Ni₅Si (C2/m) by WC → net spin moment 0.00 μB/atom
HfRhBi (F-43m) by DFT (LDA) → calculated minimum direct band gap 0.425 eV
Al2AsSb (P-4m2) by MS2 → orientationally averaged effective hole mass (harmonic average) 0.248 m0
ordered Si₀.₅Ge₀.₅ (P3̄m1) by PET-OMAD-S (machine-learned potential) → bulk elastic modulus 76 GPa